Calculated properties

crystal & space group & case & theory & remark & distance from the Ar atom to its nearest neighbour, Ge (charge +1) [Å] \\
\hline
α-GeSe & Pnma & interstitial Ar & HSE06 & this charge state isn't settled & 2.80 \\